{"compound": "orthorhombic La₂ZnS₄", "space_group": "Pnma", "method": "r2SCAN+rVV10", "E above hull [meV per atom]": 95, "cohesive energy of the solid [eV/atom]": 5.20, "D_calc [g/cm^3]": 4.11}
{"compound": "orthorhombic Ti₃V₃Ir₂", "space_group": "Pmm2", "method": "r2SCAN meta-GGA", "free-carrier plasma frequency [eV]": 3.09, "root mean square (RMS) electron velocity on the Fermi surface [×10⁵ m/s]": 2.80, "resistivity–mean free path product (ρλ) [×10⁻¹⁶ Ω m²]": 15.8, "lowest plasma frequency ωp [eV]": 2.77, "maximum plasma energy ħω_p [eV]": 3.49, "figure of merit ρλ along the optimal transport axis [×10⁻¹⁶ Ω m²]": 12.9}